Simulation summary

The band of the rock of CH2 bonded to C and N (mixed with the rock of CH3 bonded to C; rock of CH3 bonded to N; the higher in wavenumber of 2 such; one mode per cell) at the reacting site after the step O-H* + Hf(NEtMe)4 → O-Hf(NEtMe)3* + HNEtMe on Si(100)-(2×1) with coadsorbed OH and H (one pair per dimer, all OH along one edge of the dimer row) (cell area 1.2 nm²) was studied in r²SCAN+rVV10 (remark: not checked against measurements; this method's intensities are noisy on Si and Ge, and weak ones by twofold or more; the product may have lower forms), where its infrared intensity (per cell, field normal to the surface) equals 2.6 km/mol.